Computed values

bare m-HfO2(-111) surface, surface Hf atom (bonded to 6 O, and to I of the adsorbate; 1.3 Å below the adsorbate-free surface's top heavy atom) beside reacted HI (split into I (on Hf) and H (on O)), coverage 0.76 per nm² / PBEsol ΔSCF on r2SCAN+rVV10 geometries (remark: its lab check passed, but had no case like this; other products may be lower; less sure for a transition metal in a compound) / Hf 4f7/2 core-level shift with respect to the substrate line 0.01 eV